Computed values

crystal	case	functional	remark	result
bare W(110)	HfI4 adsorbed on a full inhibitor layer of aniline (bound by aniline → C6H6N* + ½ H2; 2.0 per nm²), less one molecule per cell,, 1.48 nm² cell	r2SCAN+rVV10	-	nearest-neighbour distance from the molecule's I to surface W 2.83 Å; nearest-neighbour distance from the molecule's Hf to surface W 2.71 Å; vertical distance of the precursor's Hf above the undisturbed layer's highest heavy atom 0.0 Å; Bader charge of the adsorbate -0.63 e
S at the coincidence-site-lattice interface Ru(0001)/β-Si3N4(0001)	solute coverage 1 atom per 1.58 nm², 25:3 coincidence cell, 30° rotation, Si3N4 strained 2.6% and 2.6%	RPBE	the same calculation in r2SCAN missed its lab check; an idealized interface, with no sites tried inside the Si3N4	ΔW_sep per solute atom (Rice-Wang), solute on the Ru fracture surface, negative for embrittlement -2.10 eV
gaseous TeOF4	name: tetrafluorooxotellurium	B2GP-PLYP-D3(BJ)//ωB97X-D3(BJ)	-	adiabatic electron affinity 3.75 eV
amorphous InGaZnO4 quenched at 270 K/ps	O atom (bonded to 1 In and 2 Ga; 3.17 Å from the defect) at an O vacancy holding one H (charge -1; as H on metal; the missing O was bonded to 2 In and 1 Ga; nearest metals In at 1.8 Å, Ga at 2.1 Å, In at 2.4 Å, In at 3.5 Å and Ga at 3.5 Å)	r²SCAN	such values missed their lab check; a learned potential made the glass; it may ionize in a larger cell; metals trap two of the electrons, and in HSE06 such forms are almost never as stable as charge +1	nuclear quadrupole coupling constant C_Q of ¹⁷O 5.13 MHz; asymmetry ηQ of the quadrupole coupling tensor 0.65